First-principles data

[r²SCAN] CsScCdCl6 in P312 (remark: without LO-TO splitting): highest phonon wavenumber at q = 0 (without LO–TO splitting) = 309 1/cm
[GLLB-SC] SnGe2Si3N8 in R-3m (remark: doubtful): directionally averaged hole effective mass (harmonic mean) = 1.104 m_0
[PBEsol] KAuF6 in R-3: formation enthalpy = -1.55 eV/atom
[PBEsol] SrCaAl2Si2O8F2 in C2, -2.25% biaxial strain in the (010) plane, other dimensions held: minimum optical phonon frequency ω_min at the Γ point (imaginary modes negative) = 64.00 1/cm, ε∞ (isotropic average) = 3.004, directionally averaged long-wavelength refractive index = 1.733